First-principles data

monoclinic SbNO [No. 9] | hybrid DFT (HSE06) | density: 4.037 g/cm³ | mean distance to the nearest neighbour: 1.925 Å | lattice constant a: 8.023 Å | lattice constant b: 7.856 Å | lattice constant c: 5.427 Å | β of the conventional cell: 133.1 °
tetragonal GaCu2AgTe4 [No. 121] | DFT (PBEsol) | density: 6.311 g/cm³ | mean distance to the nearest neighbour: 2.560 Å | lattice constant a: 6.036 Å | lattice constant c: 11.77 Å | mean distance from the Cu site to its 4 nearest neighbours: 2.526 Å
rhombohedral ScYN2 [No. 166] | DFT (r2SCAN) | density: 5.149 g/cm³ | mean distance to the nearest neighbour: 2.333 Å
tetragonal Ni3PtFe2Co4 [No. 99] | DFT (PBEsol) | density: 10.68 g/cm³ | mean distance to the nearest neighbour: 2.413 Å | lattice constant a: 2.844 Å | lattice constant c: 13.81 Å | mean distance from the Co site to its first shell of neighbours: 2.549 Å
PbSnSe3 [P4/mbm] | DFT (r2SCAN) | density: 6.741 g/cm³ | mean distance to the nearest neighbour: 2.787 Å | lattice constant a: 7.070 Å | lattice constant c: 5.547 Å | mean distance from the Se site to its 2 nearest neighbours: 2.690 Å
ZrCu3S4 [P-43m], -1% biaxial strain in the (001) plane | DFT (r2SCAN) | density: 4.060 g/cm³ | mean distance to the nearest neighbour: 2.391 Å | shortest distance from Cu to its first shell of neighbours: 2.390 Å | longest distance from Cu to its first shell of neighbours: 2.392 Å | strain normal to the (001) plane: 0.328 %
monoclinic GaAl3Fe2 [No. 5] | DFT (r2SCAN) | density: 5.796 g/cm³ | mean distance to the nearest neighbour: 2.482 Å | lattice constant a: 4.581 Å | lattice constant b: 7.728 Å | lattice constant c: 4.815 Å | β of the conventional cell: 118.1 °
orthorhombic Mo2WNbTe8 [No. 25] | r²SCAN+rVV10 | density: 7.896 g/cm³ | mean distance to the nearest neighbour: 2.732 Å | lattice constant a: 3.586 Å | lattice constant b: 14.08 Å | lattice constant c: 6.204 Å | mean distance from the Mo site to its 8 nearest neighbours: 2.943 Å
rhombohedral CdLaPO [No. 166] | DFT (r2SCAN) | density: 6.066 g/cm³ | mean distance to the nearest neighbour: 2.455 Å | lattice constant a: 4.193 Å | lattice constant c: 32.19 Å | mean distance from the O site to its 4 nearest neighbours: 2.459 Å
Ni3Al4 [R-3m] | DFT (r2SCAN) | density: 4.704 g/cm³ | mean distance to the nearest neighbour: 2.398 Å | lattice constant a: 3.699 Å | lattice constant c: 25.39 Å | mean distance from the Al site to its first shell of neighbours: 2.490 Å
trigonal Mo3HfS6Te2 [No. 156] | r²SCAN+D3(BJ) | density: 6.174 g/cm³ | mean distance to the nearest neighbour: 2.495 Å | lattice constant a: 3.346 Å | lattice constant c: 25.34 Å | mean distance from the Hf site to its 6 nearest neighbours: 2.505 Å
tetragonal Ba5As2OSe [No. 123] | hybrid DFT (HSE06) | density: 4.983 g/cm³ | mean distance to the nearest neighbour: 3.026 Å | lattice constant a: 5.059 Å | lattice constant c: 12.13 Å | mean distance from the As site to its 9 nearest neighbours: 3.573 Å
Sr8NbRuO12 [R-3] | DFT (r2SCAN) | density: 5.420 g/cm³ | mean distance to the nearest neighbour: 2.233 Å | lattice constant a: 9.822 Å | lattice constant c: 11.96 Å | mean distance from the Nb site to its 6 nearest neighbours: 2.013 Å
monoclinic SnLi4SiS6 [No. 8] | DFT (r2SCAN) | density: 2.454 g/cm³ | mean distance to the nearest neighbour: 2.262 Å | lattice constant a: 6.794 Å | lattice constant b: 11.69 Å | lattice constant c: 6.792 Å | β of the conventional cell: 113.0 °
rhombohedral GaW2C [No. 160] | DFT (r2SCAN) | density: 14.26 g/cm³ | mean distance to the nearest neighbour: 2.279 Å | lattice constant a: 2.990 Å | mean distance from the W site to its 3 nearest neighbours: 2.129 Å
trigonal Zn4HgCdO6 [No. 156] | DFT (r2SCAN) | density: 6.915 g/cm³ | mean distance to the nearest neighbour: 2.013 Å | lattice constant a: 3.321 Å | lattice constant c: 16.86 Å | mean distance from the O site to its 4 nearest neighbours: 2.067 Å
In4ZnS3 [P2/c] | DFT (r2SCAN) | density: 5.768 g/cm³ | mean distance to the nearest neighbour: 2.769 Å | lattice constant a: 7.057 Å | lattice constant b: 7.979 Å | lattice constant c: 6.703 Å | β of the conventional cell: 108.7 °
CF4 phase II | HSE06+D3 | density: 2.178 g/cm³ | mean distance to the nearest neighbour: 1.326 Å | β of the conventional cell: 119.4 ° | shortest distance from F to its first shell of neighbours: 1.325 Å | longest distance from F to its first shell of neighbours: 1.326 Å
rhombohedral MoWN2 [No. 166] | DFT (r2SCAN) | density: 12.57 g/cm³ | mean distance to the nearest neighbour: 2.170 Å | lattice constant a: 3.246 Å | lattice constant c: 13.37 Å | mean distance from the W site to its 6 nearest neighbours: 2.159 Å
rhombohedral CdMgSe2 [No. 166] | DFT (r2SCAN) | density: 5.613 g/cm³ | mean distance to the nearest neighbour: 2.773 Å | lattice constant a: 3.950 Å | lattice constant c: 19.35 Å | shortest distance from Cd to another atom: 2.835 Å
Pd2AlGe [P21/c] | DFT (r2SCAN) | density: 8.261 g/cm³ | mean distance to the nearest neighbour: 2.501 Å | lattice constant a: 6.729 Å | lattice constant b: 6.455 Å | lattice constant c: 5.785 Å | β of the conventional cell: 90.18 °
CsKLaBiTe4 [P2/m] | hybrid DFT (HSE06) | density: 5.236 g/cm³ | mean distance to the nearest neighbour: 3.329 Å | lattice constant a: 8.109 Å | lattice constant b: 4.664 Å | lattice constant c: 9.052 Å | β of the conventional cell: 107.4 °
orthorhombic Cd2CaO3 [No. 65] | DFT (r2SCAN) | density: 5.795 g/cm³ | mean distance to the nearest neighbour: 2.182 Å | lattice constant a: 4.509 Å | lattice constant b: 12.25 Å | lattice constant c: 3.246 Å | mean distance from the Cd site to its 4 nearest neighbours: 2.200 Å
PbSn2MgS4 [P2/m] | DFT (r2SCAN) | density: 5.265 g/cm³ | mean distance to the nearest neighbour: 2.799 Å | lattice constant a: 6.990 Å | lattice constant b: 4.041 Å | lattice constant c: 7.060 Å | β of the conventional cell: 109.2 °
Ag2HgGeSeTe3 [Aem2], Cm order with 42% unlike pairs | DFT (r2SCAN) | density: 6.411 g/cm³ | mean distance to the nearest neighbour: 2.610 Å | lattice constant a: 8.838 Å | lattice constant b: 8.927 Å | lattice constant c: 12.49 Å
Li3SbO4 [P-43n] | DFT (r2SCAN) | density: 3.921 g/cm³ | mean distance to the nearest neighbour: 1.950 Å | lattice constant a: 5.593 Å | mean distance from the Li site to its 4 nearest neighbours: 2.048 Å
triclinic C10Br22 [No. 2] | rVV10 (remark: doubtful: the cells may differ in a second way, such as a distortion that only some of them made, so their differences needn't come from the stated change) | density: 3.980 g/cm³ | mean distance to the nearest neighbour: 1.826 Å | lattice constant a: 6.481 Å | lattice constant b: 6.613 Å | lattice constant c: 19.74 Å | mean distance from the Br site to its first shell of neighbours: 1.980 Å
orthorhombic ZnBe3Te3S [No. 46] | hybrid DFT (HSE06) | density: 4.856 g/cm³ | mean distance to the nearest neighbour: 2.309 Å | lattice constant a: 7.851 Å | lattice constant b: 7.903 Å | lattice constant c: 11.18 Å
orthorhombic BiAu2In [No. 51] | DFT (r2SCAN) | density: 12.27 g/cm³ | mean distance to the nearest neighbour: 2.871 Å
tetragonal InZn2PN4 [No. 82] | DFT (PBEsol) | density: 6.008 g/cm³ | mean distance to the nearest neighbour: 1.817 Å | lattice constant a: 4.540 Å | lattice constant c: 8.918 Å | mean distance from the In site to its 4 nearest neighbours: 2.119 Å
monoclinic C10H6In2F4N4 [No. 12] | HSE06+D3 | density: 2.402 g/cm³ | mean distance to the nearest neighbour: 1.355 Å | lattice constant a: 10.64 Å | lattice constant b: 9.648 Å | lattice constant c: 6.586 Å | β of the conventional cell: 93.79 °
trigonal Ti2HfSSe5 [No. 156] | r²SCAN+D3(BJ) | density: 5.755 g/cm³ | mean distance to the nearest neighbour: 2.559 Å | lattice constant a: 3.595 Å | lattice constant c: 18.08 Å | mean distance from the Ti site to its 6 nearest neighbours: 2.536 Å